| compound | space group | case | method | remark | result |
|---|---|---|---|---|---|
| baddeleyite-type hafnium(IV) oxide(010) surface | - | 5.2 Å film | revPBE | doubtful: it includes the strain energy of another functional's geometry | surface energy 2.35 J/m2 |
| MoS7SeW3 | P3m1 | - | r2SCAN | - | calculated widest gap near the Fermi level 0.801 eV; calculated gap between filled and empty levels 0.801 eV |